Simulation summary

The point defect Ga_Al in AlSi₂O₆ (C222, #21) (1 in 4) was studied in MACE-MPA-0 (machine-learned potential), where its substitution energy equals 3.36 eV.
The point defect P_Se (6-fold site) in Nb₃Se₄ (P6₃/m, #176) (1 in 24) was studied in HSE06 hybrid DFT, where its substitution energy equals 0.17 eV.
Within r2SCAN meta-GGA, the point defect Ga_Si in Ag₂ZnSiS₄ (Pmn2₁, #31) (1 in 4) is found to have a substitution energy of 0.71 eV.
Within r2SCAN+rVV10, the point defect Ni_Pd in Ca₃Pd₄Al₄ (I-42m, #121) (1 in 12) is found to have a substitution energy of 1.07 eV.